Calculated properties

According to r2SCAN, Sr₂Pd₃Al₄Si [P4̄m2, tetragonal] has a Sr 4d projected DOS at the Fermi level (states/eV per Sr atom) of 0.58, a Pd 4d projected DOS at the Fermi level (states/eV per Pd atom) of 0.21, an Al 3p projected DOS at the Fermi level (states/eV per Al atom) of 0.59 and a Si 3p projected DOS at the Fermi level (states/eV per Si atom) of 0.19.
At the r2SCAN level, Nb₆Fe₇ mu phase shows a Nb 4d projected DOS at the Fermi level (states/eV per Nb atom) of 0.90 and a Fe 3d projected DOS at the Fermi level (states/eV per Fe atom) of 0.54.
According to r2SCAN, Mg₂Au₆Sn [C2/m, monoclinic] has an Au 5d projected DOS at the Fermi level (states/eV per Au atom) of 0.064, a Sn 5s projected DOS at the Fermi level (states/eV per Sn atom) of 0.083 and a Sn 5p projected DOS at the Fermi level (states/eV per Sn atom) of 0.48.
At the r2SCAN level, CaLaRu₆B₄ [Pmmm, orthorhombic] shows a Ca 3d projected DOS at the Fermi level (states/eV per Ca atom) of 0.16, a La 5d projected DOS at the Fermi level (states/eV per La atom) of 0.14, a La 4f projected DOS at the Fermi level (states/eV per La atom) of 0.068, a Ru 4d projected DOS at the Fermi level (states/eV per Ru atom) of 1.09 and a B 2p projected DOS at the Fermi level (states/eV per B atom) of 0.18.
At the r2SCAN level, La2Pt3CuGe4 [P-4m2] shows a La 5d projected DOS at the Fermi level (states/eV per La atom) of 0.61, a La 4f projected DOS at the Fermi level (states/eV per La atom) of 0.10, a Pt 5d projected DOS at the Fermi level (states/eV per Pt atom) of 0.27, a Cu 3d projected DOS at the Fermi level (states/eV per Cu atom) of 0.13, a Ge 4s projected DOS at the Fermi level (states/eV per Ge atom) of 0.077 and a Ge 4p projected DOS at the Fermi level (states/eV per Ge atom) of 0.35.
At the r2SCAN level, BaCa5Zn4 [P4/mmm] shows a Ba 5d projected DOS at the Fermi level (states/eV per Ba atom) of 1.36, a Ca 3d projected DOS at the Fermi level (states/eV per Ca atom) of 0.61 and a Zn 3d projected DOS at the Fermi level (states/eV per Zn atom) of 0.005.
According to r2SCAN, HfRh₈ [I4/mmm, tetragonal] has a Hf 5d projected DOS at the Fermi level (states/eV per Hf atom) of 0.26 and a Rh 4d projected DOS at the Fermi level (states/eV per Rh atom) of 1.14.
According to r2SCAN, MgNiAl [Pnma, orthorhombic] has a Ni 3d projected DOS at the Fermi level (states/eV per Ni atom) of 0.39 and an Al 3p projected DOS at the Fermi level (states/eV per Al atom) of 0.49.
According to r2SCAN+rVV10, La₃RhSb [Pnma, orthorhombic] has a La 5d projected DOS at the Fermi level (states/eV per La atom) of 0.98, a La 4f projected DOS at the Fermi level (states/eV per La atom) of 0.095, a Rh 4d projected DOS at the Fermi level (states/eV per Rh atom) of 0.15, a Sb 5s projected DOS at the Fermi level (states/eV per Sb atom) of 0.013 and a Sb 5p projected DOS at the Fermi level (states/eV per Sb atom) of 0.13.
At the r2SCAN level, Zr₂Fe [I4/mcm, tetragonal] shows a Zr 4d projected DOS at the Fermi level (states/eV per Zr atom) of 1.11 and a Fe 3d projected DOS at the Fermi level (states/eV per Fe atom) of 0.94.
According to r2SCAN, Sc₂CoIn [P4/mmm, tetragonal] has a Sc 3d projected DOS at the Fermi level (states/eV per Sc atom) of 0.47, a Co 3d projected DOS at the Fermi level (states/eV per Co atom) of 0.30, an In 5s projected DOS at the Fermi level (states/eV per In atom) of 0.027 and an In 5p projected DOS at the Fermi level (states/eV per In atom) of 0.27.
At the r2SCAN level, LaY₃Mg [C2/m, monoclinic] shows a La 5d projected DOS at the Fermi level (states/eV per La atom) of 0.81, a La 4f projected DOS at the Fermi level (states/eV per La atom) of 0.11 and an Y 4d projected DOS at the Fermi level (states/eV per Y atom) of 0.87.
According to r2SCAN, Ca₃CoIn₃Sn₂ [P6̄2m, hexagonal] has a Ca 3d projected DOS at the Fermi level (states/eV per Ca atom) of 0.14, a Co 3d projected DOS at the Fermi level (states/eV per Co atom) of 0.60, an In 5s projected DOS at the Fermi level (states/eV per In atom) of 0.021, an In 5p projected DOS at the Fermi level (states/eV per In atom) of 0.11, a Sn 5s projected DOS at the Fermi level (states/eV per Sn atom) of 0.005 and a Sn 5p projected DOS at the Fermi level (states/eV per Sn atom) of 0.30.
According to r2SCAN+rVV10, La3GaN [Imma] has a La 5d projected DOS at the Fermi level (states/eV per La atom) of 0.60, a La 4f projected DOS at the Fermi level (states/eV per La atom) of 0.060, a Ga 4s projected DOS at the Fermi level (states/eV per Ga atom) of 0.003, a Ga 4p projected DOS at the Fermi level (states/eV per Ga atom) of 0.26 and a N 2p projected DOS at the Fermi level (states/eV per N atom) of 0.036.
According to r2SCAN, Sc2Cr4Si5 [Ibam] has a Sc 3d projected DOS at the Fermi level (states/eV per Sc atom) of 0.43, a Cr 3d projected DOS at the Fermi level (states/eV per Cr atom) of 0.95 and a Si 3p projected DOS at the Fermi level (states/eV per Si atom) of 0.12.
According to r2SCAN, Nb5Se8 [C2/m] has a Nb 4d projected DOS at the Fermi level (states/eV per Nb atom) of 0.73 and a Se 4p projected DOS at the Fermi level (states/eV per Se atom) of 0.12.
At the r2SCAN level, Y₂ZnGe [P2₁/m, monoclinic] shows an Y 4d projected DOS at the Fermi level (states/eV per Y atom) of 0.95, a Zn 3d projected DOS at the Fermi level (states/eV per Zn atom) of 0.013, a Ge 4s projected DOS at the Fermi level (states/eV per Ge atom) of 0.009 and a Ge 4p projected DOS at the Fermi level (states/eV per Ge atom) of 0.14.
At the r2SCAN level, Ca₂Ni₂In [Cmmm, orthorhombic] shows a Ca 3d projected DOS at the Fermi level (states/eV per Ca atom) of 0.26, a Ni 3d projected DOS at the Fermi level (states/eV per Ni atom) of 0.77, an In 5s projected DOS at the Fermi level (states/eV per In atom) of 0.051 and an In 5p projected DOS at the Fermi level (states/eV per In atom) of 0.67.
At the r2SCAN level, Y2Co2SiC [Immm] shows an Y 4d projected DOS at the Fermi level (states/eV per Y atom) of 0.20, a Co 3d projected DOS at the Fermi level (states/eV per Co atom) of 0.22, a Si 3p projected DOS at the Fermi level (states/eV per Si atom) of 0.11 and a C 2p projected DOS at the Fermi level (states/eV per C atom) of 0.076.
At the r2SCAN level, Sr₂Co₂Si₂C [C2/m, monoclinic] shows a Sr 4d projected DOS at the Fermi level (states/eV per Sr atom) of 0.35, a Co 3d projected DOS at the Fermi level (states/eV per Co atom) of 0.64, a Si 3p projected DOS at the Fermi level (states/eV per Si atom) of 0.37 and a C 2p projected DOS at the Fermi level (states/eV per C atom) of 0.27.
At the r2SCAN level, CaSc₃In₄ [R3̄m, rhombohedral] shows a Ca 3d projected DOS at the Fermi level (states/eV per Ca atom) of 0.52, a Sc 3d projected DOS at the Fermi level (states/eV per Sc atom) of 1.14, an In 5s projected DOS at the Fermi level (states/eV per In atom) of 0.037 and an In 5p projected DOS at the Fermi level (states/eV per In atom) of 0.22.
At the r2SCAN level, Co6Ge2B [Amm2] shows a Co 3d projected DOS at the Fermi level (states/eV per Co atom) of 0.76, a Ge 4s projected DOS at the Fermi level (states/eV per Ge atom) of 0.028, a Ge 4p projected DOS at the Fermi level (states/eV per Ge atom) of 0.11 and a B 2p projected DOS at the Fermi level (states/eV per B atom) of 0.15.
According to r2SCAN, La₃RuC₃ [Cmcm, orthorhombic] has a La 5d projected DOS at the Fermi level (states/eV per La atom) of 0.53, a La 4f projected DOS at the Fermi level (states/eV per La atom) of 0.088, a Ru 4d projected DOS at the Fermi level (states/eV per Ru atom) of 0.96 and a C 2p projected DOS at the Fermi level (states/eV per C atom) of 0.29.
At the r2SCAN level, LaCoPd₂Ga₄ [R3̄m, rhombohedral] shows a La 5d projected DOS at the Fermi level (states/eV per La atom) of 0.68, a La 4f projected DOS at the Fermi level (states/eV per La atom) of 0.11, a Co 3d projected DOS at the Fermi level (states/eV per Co atom) of 0.67, a Pd 4d projected DOS at the Fermi level (states/eV per Pd atom) of 0.19, a Ga 4s projected DOS at the Fermi level (states/eV per Ga atom) of 0.032 and a Ga 4p projected DOS at the Fermi level (states/eV per Ga atom) of 0.27.
According to r2SCAN, CrMnFeAs [F4̄3m, cubic] has a Cr 3d projected DOS at the Fermi level (states/eV per Cr atom) of 0.37, a Mn 3d projected DOS at the Fermi level (states/eV per Mn atom) of 0.026, a Fe 3d projected DOS at the Fermi level (states/eV per Fe atom) of 0.55, an As 4s projected DOS at the Fermi level (states/eV per As atom) of 0.028 and an As 4p projected DOS at the Fermi level (states/eV per As atom) of 0.058.
At the r2SCAN level, Y₃Pd₄Ge₆ [P2₁/m, monoclinic] shows an Y 4d projected DOS at the Fermi level (states/eV per Y atom) of 0.45, a Pd 4d projected DOS at the Fermi level (states/eV per Pd atom) of 0.20, a Ge 4s projected DOS at the Fermi level (states/eV per Ge atom) of 0.053 and a Ge 4p projected DOS at the Fermi level (states/eV per Ge atom) of 0.29.
According to r2SCAN, WFe5Ir6 [Immm] has a W 5d projected DOS at the Fermi level (states/eV per W atom) of 0.69, a Fe 3d projected DOS at the Fermi level (states/eV per Fe atom) of 0.59 and an Ir 5d projected DOS at the Fermi level (states/eV per Ir atom) of 0.47.
According to r2SCAN, Tm₂Rh₃Ge₅ [C2/c, monoclinic] has a Tm 5d projected DOS at the Fermi level (states/eV per Tm atom) of 0.42, a Rh 4d projected DOS at the Fermi level (states/eV per Rh atom) of 0.52, a Ge 4s projected DOS at the Fermi level (states/eV per Ge atom) of 0.043 and a Ge 4p projected DOS at the Fermi level (states/eV per Ge atom) of 0.25.
At the r2SCAN level, CaCrRuP2 [I-4m2] shows a Ca 3d projected DOS at the Fermi level (states/eV per Ca atom) of 0.19, a Cr 3d projected DOS at the Fermi level (states/eV per Cr atom) of 0.35, a Ru 4d projected DOS at the Fermi level (states/eV per Ru atom) of 0.39 and a P 3p projected DOS at the Fermi level (states/eV per P atom) of 0.12.
According to r2SCAN, TiPd₅Au₆ [Cmmm, orthorhombic] has a Ti 3d projected DOS at the Fermi level (states/eV per Ti atom) of 1.18, a Pd 4d projected DOS at the Fermi level (states/eV per Pd atom) of 0.41 and an Au 5d projected DOS at the Fermi level (states/eV per Au atom) of 0.12.
According to r2SCAN, Mn2FeRh [I-4m2] has a Mn 3d projected DOS at the Fermi level (states/eV per Mn atom) of 0.29, a Fe 3d projected DOS at the Fermi level (states/eV per Fe atom) of 0.63 and a Rh 4d projected DOS at the Fermi level (states/eV per Rh atom) of 0.21.
According to r2SCAN+rVV10, La₈SiAs₅ [I4̄, tetragonal] has a La 5d projected DOS at the Fermi level (states/eV per La atom) of 1.44, a La 4f projected DOS at the Fermi level (states/eV per La atom) of 0.15, a Si 3p projected DOS at the Fermi level (states/eV per Si atom) of 0.25, an As 4s projected DOS at the Fermi level (states/eV per As atom) of 0.009 and an As 4p projected DOS at the Fermi level (states/eV per As atom) of 0.15.